wurtzite InSb [P63mc], +1.5% uniaxial strain along [0001]; PBE0; calculated smallest direct gap: 0.866 eV; elastic strain energy: 1.000 meV/atom; σ (uniaxial, tension positive): 1.321 GPa; vs measured: unstrained InSb (zincblende, F-43m): band gap = 0.17 eV (300 K)
AlIn4As4Sb [R3m, No. 160], +1.5% shear strain between [1-100] and [11-20]; evGW0@r2SCAN (remark: doubtful: the result may have an error that comes from the set-up or the analysis); calculated smallest direct gap: 0.527 eV
Cu3VS2Te2 [Cmm2]; M06; calculated smallest direct gap: 2.389 eV
CaSe3 [Pc, No. 7], on the lattice of BaSe3; HSE (remark: doubtful: it relaxed to a cell whose proportions differ from the given one's by over 8%); calculated smallest direct gap: 1.641 eV
SrBa2O3 [Cmcm, No. 63], at 1.5 GPa; HSE; calculated smallest direct gap: 4.067 eV
KCsPH [P3m1, No. 156]; HSE; calculated smallest direct gap: 1.926 eV
AlGaBP3 [P3m1, No. 156], +1.5% biaxial strain in the (0001) plane; HSE; calculated smallest direct gap: 1.786 eV
KLiZn3O4 [Cm]; GGA-PBEsol; calculated smallest direct gap: 1.602 eV
PtZrGe [F-43m, No. 216], -3% biaxial strain in the (001) plane; DD-r2SCANH; calculated smallest direct gap: 2.302 eV
SrBa4Te5 [R-3m, No. 166], +3.6% uniaxial strain along [0001], other dimensions held; HSE; calculated smallest direct gap: 2.804 eV; elastic strain energy: 8.094 meV/atom; σ (uniaxial, tension positive): 1.682 GPa
Mg3LiTlO4 [Cm, No. 8]; HISS; calculated smallest direct gap: 4.567 eV
InSbS4 [P2/m, No. 10], -1.5% uniaxial strain along [010], other dimensions held; r2SCAN0; calculated smallest direct gap: 2.487 eV
YInSc2N4 [P2/m, No. 10]; DSH; calculated smallest direct gap: 1.983 eV
Cd3S2Te [P63mc, No. 186]; r2SCANh; calculated smallest direct gap: 0.829 eV
SnMgPb2Te4 [R3m, No. 160], +2% biaxial strain in the (11-20) plane; HSE; calculated smallest direct gap: 1.109 eV; elastic strain energy: 3.993 meV/atom; mean biaxial stress (tension positive): 0.755 GPa
BaCaCdS3 [Cmcm]; GGA-PBEsol; calculated smallest direct gap: 2.312 eV